First-principles data

According to HSE, Zn replacing Si near the interface of an amorphous SiO2 layer on amorphous InGaZnO4 (2.3 Å deep in the a-SiO2 layer measured from interface 1, bonded to 4 O) (remark: one site in one model; one charge is only metastable; this method missed its lab check; includes rebonding) has an optical (vertical) transition level ε_opt(-1→-2) with respect to the valence band maximum of amorphous InGaZnO4 of 3.63 eV, a lattice relaxation energy following the vertical -1 → -2 transition of 0.89 eV, an optical (vertical) transition level ε_opt(-2→-1) with respect to the valence band maximum of amorphous InGaZnO4 of 1.35 eV, a lattice relaxation energy following the vertical -2 → -1 transition of 1.39 eV and a mass-weighted displacement ΔQ between charge states -1 and -2 of 11.8 amu^½ Å.